## Li2ZnScInSe4S (#8)
r2SCAN+D3(BJ) results
electron effective mass: 0.45 m_e

## Ga2B3P5 (Imm2)
TASK results
electron effective mass: 0.30 m_e

## Ba2ZnO2Br2 (#12)
HISS+SOC results
electron effective mass: 0.39 m_e

## Sb2S2Te (#12)
HSE06+D3(BJ) results
electron effective mass: 0.17 m_e

## Ag2In2GeO6 (#12)
r2SCAN results
electron effective mass: 0.39 m_e

## Cd3Mg2S4Te (#160)
vdW-DF-cx results
electron effective mass: 0.16 m_e

## ScInAl2N4 (scandium indium aluminum nitride) (#115)
rSCAN results
electron effective mass: 0.29 m_e

## Cu4TiTe2S2 (#42)
HISS results
electron effective mass: 0.61 m_e